{"formula": "alpha-FeSi2", "case": "+2% uniaxial strain along [001], other dimensions held", "xc": "PET-OMat-S (machine-learned potential)", "lowest Γ-point phonon frequency excluding acoustic modes (imaginary reported as negative) [cm⁻¹]": 207.9}
{"formula": "Al3NP2", "sg": "C222", "xc": "DFT (PBEsol)", "lowest Γ-point phonon frequency excluding acoustic modes (imaginary reported as negative) [cm⁻¹]": 131.2}
{"formula": "CsLi2BiBr6", "sg": "R-3", "xc": "r2SCAN+D4", "lowest Γ-point phonon frequency excluding acoustic modes (imaginary reported as negative) [cm⁻¹]": 31.18, "orientationally averaged electronic relative permittivity εr,∞": 3.069, "directionally averaged long-wavelength refractive index": 1.752, "birefringence (ne − no)": -0.189}
{"formula": "monoclinic Ba2YZrO6", "sg": "C2/m", "case": "-2.4% biaxial strain in the (001) plane", "xc": "MACE-MPA-0 (machine-learned potential)", "lowest Γ-point phonon frequency excluding acoustic modes (imaginary reported as negative) [cm⁻¹]": 50.13}
{"formula": "hexagonal Zr6Al2P", "sg": "P-62m", "xc": "PET-MAD-S 1.6 (machine-learned potential)", "lowest Γ-point phonon frequency excluding acoustic modes (imaginary reported as negative) [cm⁻¹]": 107.9}
{"formula": "B19′ NiTi", "case": "+3.6% shear strain between [100] and [010]", "xc": "PET-OMat-S (machine-learned potential)", "lowest Γ-point phonon frequency excluding acoustic modes (imaginary reported as negative) [cm⁻¹]": 147.2}
{"formula": "monoclinic CdHgZn2Te4", "sg": "Cm", "case": "+2% uniaxial strain along [100]", "xc": "PET-OMat-S (machine-learned potential)", "lowest Γ-point phonon frequency excluding acoustic modes (imaginary reported as negative) [cm⁻¹]": 26.10}
{"formula": "tetragonal Rb2Ba2BiSb", "sg": "P-4m2", "case": "on the lattice of K2Ba2BiSb", "xc": "r2SCAN meta-GGA", "lowest Γ-point phonon frequency excluding acoustic modes (imaginary reported as negative) [cm⁻¹]": 25.56}
{"formula": "cubic CdO", "sg": "Fm-3m", "case": "+2.4% biaxial strain in the (001) plane, other dimensions held", "xc": "BLYP", "lowest Γ-point phonon frequency excluding acoustic modes (imaginary reported as negative) [cm⁻¹]": 141.5}
{"formula": "rhombohedral LaLiSTe", "sg": "R-3m", "case": "+0.75% biaxial strain in the (10-10) plane", "xc": "SevenNet-0 (machine-learned potential)", "lowest Γ-point phonon frequency excluding acoustic modes (imaginary reported as negative) [cm⁻¹]": 48.49}
{"formula": "galena (PbS)", "case": "+1.5% uniaxial strain along [110]", "xc": "r2SCAN+rVV10", "lowest Γ-point phonon frequency excluding acoustic modes (imaginary reported as negative) [cm⁻¹]": 42.18}
{"formula": "MgO", "case": "+4.5% shear strain between [001] and [110]", "xc": "r2SCAN meta-GGA", "lowest Γ-point phonon frequency excluding acoustic modes (imaginary reported as negative) [cm⁻¹]": 396.0, "orientationally averaged electronic relative permittivity εr,∞": 3.002, "directionally averaged long-wavelength refractive index": 1.733, "experiment": "unstrained MgO (Fm-3m): refractive index 1.74 (mean index); unstrained MgO (rocksalt, Fm-3m): electronic permittivity 2.94"}
{"formula": "monoclinic NaGeH", "sg": "P2_1/m", "case": "on the lattice of NaSnH", "xc": "r2SCAN meta-GGA", "lowest Γ-point phonon frequency excluding acoustic modes (imaginary reported as negative) [cm⁻¹]": 60.71}
{"formula": "cubic MgZrIrIn", "sg": "F-43m", "case": "-3% uniaxial strain along [110]", "xc": "r2SCAN meta-GGA", "lowest Γ-point phonon frequency excluding acoustic modes (imaginary reported as negative) [cm⁻¹]": 125.6, "orientationally averaged electronic relative permittivity εr,∞": 18.72, "directionally averaged long-wavelength refractive index": 4.327}
{"formula": "tetragonal CdCuOS", "sg": "P4/nmm", "case": "-0.75% biaxial strain in the (100) plane", "xc": "HSE06 hybrid DFT", "lowest Γ-point phonon frequency excluding acoustic modes (imaginary reported as negative) [cm⁻¹]": -125.0}
{"formula": "rhombohedral SrZn2Ga", "sg": "R-3m", "xc": "PET-OMAD-S (machine-learned potential)", "lowest Γ-point phonon frequency excluding acoustic modes (imaginary reported as negative) [cm⁻¹]": 26.10}